Simulation summary

Crystal	Space group	Case	Functional	Remark	Result
gas-phase dissociative ionization e⁻ + ZrCl2(OMe) → ZrCl(OMe) + Cl⁺ + 2 e⁻	-	-	PBE0-D3(BJ)//ωB97X-D3(BJ)	not checked against measurements; a ground state's spin is unsure	thermochemical threshold energy at 0 K 18.29 eV
2H-WS2	-	Fe_i, with the pure elements as reservoirs	rev-vdW-DF2 with HSE06 band edges	a lower state may be missing; not checked against measurements	formation energy with Fermi level in mid gap 2.10 eV; most stable charge with Fermi level in mid gap 0.00 e
gaseous Ru(CNMe)⁺	-	quartet, cation of: (methyl isocyanide)ruthenium	ωB97X-D3(BJ)	-	zero-point energy 1.297 eV; lowest harmonic wavenumber 148 cm-1; highest harmonic wavenumber 3194 cm-1
gaseous RuCl2Br2	-	name: dibromodichlororuthenium	B2GP-PLYP-D3(BJ)//ωB97X-D3(BJ)	not checked against measurements	vertical ionization energy 8.95 eV; adiabatic ionization energy 8.95 eV; adiabatic electron affinity 3.71 eV; anion vertical detachment energy 4.53 eV
α-Al2O3	No. 167	Mn_i, with the pure elements as reservoirs	DFT-HSE06	a lower state may be missing; a hybrid suits this metal reservoir poorly; not checked against measurements	formation energy with Fermi level at valence band top (charge -2) 24.16 eV
gaseous Al(NMe2)	-	name: (dimethylamido)aluminium	PBE0-D3(BJ)//ωB97X-D3(BJ)	-	vertical ionization energy 8.13 eV
gaseous CO(OH)2	-	name: carbonic acid	ωB97M-V without VV10//ωB97X-D3(BJ)	-	dipole moment 0.29 D; mean static electronic polarizability 3.90 Å³
wurtzite AlN	-	Ta_Al	DFT-HSE06	-	highest stable charge 2 e; lowest stable charge -1 e
Mn at the Σ9 (114)[1-10] symmetric tilt grain boundary in bcc Mo	-	1.19 solute atoms per nm²	DFT-PBEsol	the same calculation in r2SCAN missed its lab check	segregation energy from its most stable site in bulk Mo (negative if bound) (most stable site) -1.14 eV
β-Si3N4(0001) with 6.0 OH and 6.0 NH per nm²	-	reaction O-H* + HfCp(OMe)3 → O-Hf(OMe)3* + CpH (HfCp(OMe)3 = (cyclopentadienyl)trimethoxohafnium), 1.50 nm² cell	rev-vdW-DF2//r2SCAN+rVV10	not checked against measurements; the slab has a lower form	reaction energy (from the separated reactants to the adsorbed products) -0.67 eV; reaction energy (from the separated reactants to the separated products) -0.39 eV; reaction energy (from the separated reactants to the separated products, with the surface annealed) -0.56 eV; desorption energy of the gaseous product 0.27 eV
gas-phase dissociation HfMe4 → HfMe3 + CH3	-	-	ωB97M-V//ωB97X-D3(BJ)	not checked against measurements	bond dissociation energy at 0 K 3.58 eV
wurtzite-structure ZnO with 41.7% of its cation sites occupied by Ca	-	stress-free, one quasi-random Zn28Ca20O48 cell, single domain	r2SCAN+rVV10	this method missed its lab check; uncertain, as one strain is very soft	piezoelectric constant d33 97.9 pm/V; piezoelectric constant d31 -37.0 pm/V; piezoelectric constant d15 -8.0 pm/V